Calculated properties

SnSi₅Ge₆ [No. 8], +1% uniaxial strain along [010], other dimensions held; rev-vdW-DF2; me* 0.28 m0
MoSnTe₄ (molybdenum tin telluride) [No. 156]; rev-vdW-DF2; density of states N(E) averaged over approximately EF ± 0.2 eV 0.638 states/eV per atom
Si3C2Ge [Imm2], +1.6% uniaxial strain along [100], other dimensions held; LAK; density of states N(E) averaged over approximately EF ± 0.2 eV 0.123 states/eV per atom
K₂Hg₃Pb₂S₈ (potassium mercury lead sulfide) [No. 5]; PBEsol; mean Pb-site bond distance (CN = 4) 2.508 Å
NbW₂S₆ (niobium tungsten sulfide), two-dimensional crystal, -1% biaxial strain in its plane; PBEsol; workfunction 5.77 eV
Li₂CdSiSe₄ [No. 82], +2.4% biaxial strain in the (001) plane, other dimensions held; PBEsol; me* 0.25 m0
TaSn₂ReS₈ (tantalum tin rhenium sulfide) [No. 10]; LDA; density of states N(E) averaged over approximately EF ± 0.4 eV 0.524 states/eV per atom
chromium(II) oxide (CrO) [No. 131], +1.6% biaxial strain in the (001) plane, other dimensions held; r²SCAN; maximum local spin moment 3.427 μ_B; strain energy Es 4.694 meV per atom; half-trace of the in-plane stress tensor (compression negative) 4.305 GPa